* 2H-moly disulfide in P63/mmc, nickel interstitial, under the most favourable growth conditions for the dopant, Δμ_Ni = 0 eV relative to the elemental phase: r²SCAN+rVV10 with HSE06 band edges (remark: a lower state may be missing; the defect may not keep this charge in a larger cell; not checked against measurements) formation energy with Fermi level at valence band top (charge +2) 0.62 eV
* sinoite (disilicon dinitride oxide), arsenic interstitial, under the most favourable growth conditions for the dopant, Δμ_As = 0 eV relative to the elemental phase: r²SCAN with HSE06 band edges (remark: a lower state may be missing; not checked against measurements) formation energy with Fermi level at valence band top (charge +1) 2.18 eV, formation energy with Fermi level at valence band top (charge 0) 5.51 eV, formation energy with Fermi level at valence band top (charge -1) 9.49 eV, formation energy with Fermi level at valence band top (charge -2) 14.50 eV, formation energy with Fermi level in mid gap 5.49 eV
* IGZO (ZnInGaO4) in R3m, antimony dopant on a zinc site, growth conditions chosen to minimise the dopant's formation energy, chemical potentials of 0 eV (Sb) and -0.92 eV (Zn) referenced to the elements: r²SCAN with HSE06 band edges (remark: not checked against measurements) formation energy with Fermi level at valence band top (charge +2) -3.44 eV, formation energy with Fermi level at valence band top (charge +1) -1.23 eV
* polar orthorhombic hafnium(IV) oxide in Pca21, barium dopant on a hafnium site, growth conditions chosen to minimise the dopant's formation energy, chemical potentials of -5.8 eV (Ba) and -9.15 eV (Hf) referenced to the elements: r²SCAN with HSE06 band edges (remark: not converged with the cell's size; not checked against measurements) formation energy with Fermi level at valence band top (charge 0) 5.93 eV, formation energy with Fermi level at valence band top (charge -2) 8.54 eV, formation energy with Fermi level in mid gap 2.46 eV
* GeSi3 in P-4m2, Na on Ge's site, an ordered alloy, in the growth that favours it most, with chemical potentials relative to the elements of -0.42 eV for Na and 0 eV for Ge: r²SCAN with HSE06 band edges (remark: not converged with the cell's size; not checked against measurements) formation energy with Fermi level at valence band top (charge +1) 4.03 eV, formation energy with Fermi level at valence band top (charge 0) 4.30 eV, formation energy with Fermi level at valence band top (charge -1) 5.08 eV, formation energy with Fermi level in mid gap 4.30 eV
* hexagonal germanium(IV) oxide, ruthenium interstitial, under the most favourable growth conditions for the dopant, Δμ_Ru = 0 eV relative to the elemental phase: r²SCAN with HSE06 band edges (remark: a lower state may be missing; not checked against measurements) formation energy with Fermi level at valence band top (charge +1) 0.91 eV, formation energy with Fermi level at valence band top (charge 0) 4.54 eV
* cubic yttrium sesquioxide, barium dopant on an yttrium site, Wyckoff 8a site with 6 O neighbours, mean distance 2.28 Å, under the most favourable growth conditions, Δμ_Ba = -4.62 eV and Δμ_Y = -8.04 eV relative to the elemental phases: r²SCAN with HSE06 band edges (remark: not converged with the cell's size; not checked against measurements) formation energy with Fermi level at valence band top (charge -1) 3.50 eV, formation energy with Fermi level in mid gap 0.67 eV
* wurtzite zinc monoxide in P63mc, iron interstitial, under the most favourable growth conditions for the dopant, Δμ_Fe = 0 eV relative to the elemental phase: r²SCAN with HSE06 band edges (remark: a lower state may be missing; an unsure finite-size correction; not checked against measurements) formation energy with Fermi level at valence band top (charge +3) -2.35 eV
* trigonal yttrium oxide fluoride, nitrogen interstitial, under the most favourable growth conditions for the dopant, Δμ_N = -1.03 eV relative to the elemental phase: r²SCAN with HSE06 band edges (remark: a lower state may be missing; the guest may have taken a host atom's site; not checked against measurements) formation energy with Fermi level at valence band top (charge -3) 16.53 eV
* ordered In0.75Al0.25As in P-43m, germanium dopant on an aluminum site, ordered alloy, under the most favorable growth conditions for the defect, Δμ_Ge = 0 eV and Δμ_Al = -1.1 eV relative to the elemental phases: r²SCAN+rVV10 with HSE06 band edges (remark: not checked against measurements) formation energy with Fermi level at valence band top (charge +1) -0.37 eV, formation energy with Fermi level in mid gap 0.15 eV
* YAG (Y3Al5O12) in Ia-3d, Ga on Y's site, in the growth that favours it most, with chemical potentials relative to the elements of -3.63 eV for Ga and -8.43 eV for Y: r²SCAN with HSE06 band edges + a polaron self-interaction correction (remark: not checked against measurements) formation energy with Fermi level at valence band top (charge +1) 0.34 eV
* C40 moly disilicide, magnesium interstitial, under the most favourable growth conditions for the dopant, Δμ_Mg = -0.06 eV relative to the elemental phase: r²SCAN with HSE06 band edges (remark: an unsure finite-size correction; a lower state may be missing; not checked against measurements) formation energy with Fermi level at valence band top (charge +2) 6.80 eV, formation energy with Fermi level at valence band top (charge +1) 6.97 eV